With DFT-PBEsol, we obtain for monoclinic KSbS2 (P2/c, #13) a compression modulus of 26 GPa.

With DFT-r2SCAN, we obtain for orthorhombic ordered In0.25Al0.75As (Pmn2_1, #31) a compression modulus of 71 GPa.

With DFT-PBEsol, we obtain for orthorhombic Cs2SnTe4 (Pnma, #62) a compression modulus of 18 GPa.

Calculations on tetragonal LiZn3InS5 (I-4, #82) with r2SCAN+rVV10 yield a compression modulus of 63 GPa.